First-principles data

Within ωB97M-V/C-PCM//B3LYP-D4, aqueous scission of the Si-Si bond in SiH-Si by HF2⁻ together with NH4⁺ at the corner of a 10-atom silicon cage terminated with H, a cluster model of Si (111) (3 more waters included explicitly, 1 mol dm⁻³ etchant with its components already associated, proceeds associatively) (remark: this method missed its lab check) is found to have a relative Gibbs energy of the pre-reactive complex (25 °C, separated reactants as zero) of 36.7 kJ mol⁻¹, a Gibbs energy change at 25 °C on going from the separated reactants to transition state 1 (Si-F formation accompanied by 2 H transfers) of 82.9 kJ mol⁻¹, a ΔG of the first intermediate (adduct) vs. separated reactants at 25 °C of 75.9 kJ mol⁻¹, a free energy of intermediate 2, with the bond cleaved and a new group on the centre, relative to the isolated reactants at 25 °C of 113.2 kJ mol⁻¹, a free energy at 25 °C of the third activated complex (2 hydrogen transfers) with the separated reactants taken as zero of 126.8 kJ mol⁻¹ and a relative Gibbs energy of the post-reaction complex (25 °C, separated reactants as zero) of -32.7 kJ mol⁻¹.

the aqueous-phase oxidation of Si(SiH3)(OH)2-SiH3 (a model cluster for silicon) by HO2⁻ at the Si-Si bond (microsolvated by 6 additional H2O, c(etchant) = 1 mol/L, oxidation in multiple steps) was studied in r2SCAN-D4/SMD//B3LYP-D4 (remark: this method missed its lab check), where its relative Gibbs energy of the pre-reactive complex (25 °C, separated reactants as zero) equals -21.6 kJ mol⁻¹, its ΔG of TS1 for Si-O bond formation at 25 °C with respect to the separate reactants equals 14.8 kJ mol⁻¹, its relative Gibbs energy of the intermediate adduct (25 °C, separated reactants taken as zero) equals -7.9 kJ mol⁻¹, its Gibbs free energy of TS2 (Si–O formation, Si–Si and O–O cleavage, H transfer) relative to the separated reactants at 25 °C equals -18.1 kJ mol⁻¹ and its relative Gibbs energy of the post-reaction complex (25 °C, separated reactants as zero) equals -549.8 kJ mol⁻¹.